DFT results

When CoMo2 (#225) is calculated with GGA-PBE (remark: not the ground state), the volume is 15.7 Å³ per atom. We ran r²SCAN on SnZr2Ba3O9 (#123) and found that its mean electron effective mass is 0.45 electron masses. When ordered Hf0.25Zr0.75O2 (#38) (P = 10 GPa) is calculated with GGA-PBE, the volume is 10.9 Å³ per atom. When SnSi3CGe3 (#8) (under uniaxial strain of +2% in the [100] direction) is calculated with GGA-PBEsol, the longest distance from Sn to its first shell of neighbours is 2.262 Å and the mean transverse strain is -0.488 %.